DFT results

Ba2HfFeO6 (Fm-3m)
functional: LDA
electronic density of states near the Fermi level (within about 0.2 eV): 0.354 states/eV per atom
spin polarisation in the vicinity of the Fermi level: -1.43 %
largest atomic spin magnetic moment: 2.766 Bohr magnetons